Computed values

## orthorhombic Hg4SeTe2S (No. 39), (001) biaxial strain, ε = -1.5%
PBEsol results
lattice constant a: 8.743 Å
lattice constant b: 8.718 Å
lattice constant c: 12.79 Å
density: 7.964 g/cm³
mean distance to the nearest neighbour: 2.641 Å
shortest distance from Te to its first shell of neighbours: 2.795 Å

## orthorhombic MnFe2Ni3 (No. 51), +1.5% strain applied along the [001] axis
PBE results
lattice constant a: 5.026 Å
lattice constant b: 2.509 Å
lattice constant c: 10.88 Å
density: 8.295 g/cm³
mean distance to the nearest neighbour: 2.505 Å
shortest distance from Mn to its first shell of neighbours: 2.509 Å

## monoclinic ZrTiSi4 (No. 12)
LDA results
lattice constant a: 13.90 Å
lattice constant b: 3.580 Å
lattice constant c: 7.171 Å
density: 4.678 g/cm³
mean distance to the nearest neighbour: 2.494 Å
β of the conventional cell: 90.09 °

## La2AgInSb4 (P-4m2)
r²SCAN results
lattice constant a: 4.437 Å
lattice constant c: 11.46 Å
density: 7.270 g/cm³
mean distance to the nearest neighbour: 3.151 Å
shortest distance from In to its first shell of neighbours: 3.072 Å
longest distance from In to its first shell of neighbours: 3.138 Å

## tetragonal MnFePd3Ni3 (No. 115)
PBEsol results
lattice constant a: 3.679 Å
lattice constant c: 7.404 Å
density: 10.04 g/cm³
mean distance to the nearest neighbour: 2.547 Å

## orthorhombic Cs2CoAsI (No. 46)
LDA results
lattice constant a: 6.369 Å
lattice constant b: 14.33 Å
lattice constant c: 7.437 Å
density: 5.152 g/cm³
mean distance to the nearest neighbour: 2.789 Å

## Sr3HfTi2O9 (P4/mmm), -1% biaxial strain in the (001) plane
PBE results
lattice constant a: 3.988 Å
lattice constant c: 12.04 Å
density: 5.904 g/cm³
mean distance to the nearest neighbour: 2.135 Å
shortest distance from O to its first shell of neighbours: 1.942 Å
longest distance from O to its first shell of neighbours: 2.118 Å

## tetragonal SrCaRu2O6 (No. 121), (001) biaxial strain, ε = +0.5%
PBE results
lattice constant a: 5.516 Å
lattice constant c: 7.961 Å
density: 5.838 g/cm³
mean distance to the nearest neighbour: 2.096 Å
shortest distance from Ca to its first shell of neighbours: 2.419 Å
longest distance from Ca to its first shell of neighbours: 2.419 Å

## trigonal Sn2SSe2Te (No. 156), at p = 4 GPa
PBE+D3(BJ) results
lattice constant a: 3.725 Å
lattice constant c: 11.82 Å
density: 6.488 g/cm³
mean distance to the nearest neighbour: 2.754 Å
shortest distance from S to its first shell of neighbours: 2.613 Å
longest distance from S to its first shell of neighbours: 2.613 Å

## olivine-type lithium manganese arsenate
PBE results
remark: not the ground state
lattice constant a: 10.84 Å
lattice constant b: 6.218 Å
lattice constant c: 4.974 Å
density: 3.979 g/cm³
mean distance to the nearest neighbour: 1.844 Å
shortest distance from As to its first shell of neighbours: 1.700 Å

## Ba2ZrTiO6 (P4/mmm), at 5 GPa
PBE results
lattice constant a: 4.111 Å
lattice constant c: 8.153 Å
density: 6.144 g/cm³
mean distance to the nearest neighbour: 2.179 Å
shortest distance from Zr to its first shell of neighbours: 2.055 Å
longest distance from Zr to its first shell of neighbours: 2.131 Å

## triclinic Fe2NiV6O18 (No. 2)
PBE+U results
lattice constant a: 4.911 Å
lattice constant b: 7.346 Å
lattice constant c: 9.061 Å